## orthorhombic MgCd2Se2S(100) surface (Cmc2_1), CdSe-terminated, with MgS beneath
r2SCAN+rVV10 results
outer atoms move out from slab middle (Se): 0.19 Å
outer atoms move out from slab middle (Cd): -0.50 Å

## orthorhombic LiGe2N3(010) surface (Cmc2_1), LiGe2N2-terminated, with N beneath
DFT-r2SCAN results
outer atoms move out from slab middle (Ge): -0.28 Å
outer atoms move out from slab middle (Li): -0.10 Å
outer atoms move out from slab middle (N): -0.05 Å

## CsCl-type nickel monosilicide(110) surface, NiSi-terminated, with NiSi beneath
DFT-r2SCAN results
outer atoms move out from slab middle (Ni): -0.13 Å
outer atoms move out from slab middle (Si): 0.07 Å

## GaCr(BO3)2 (R-3), (01-12) surface, ending in half a plane of B2O2 over 2 O
r2SCAN+U results
outer atoms move out from slab middle (B): -0.56 Å
outer atoms move out from slab middle (O): -0.17 Å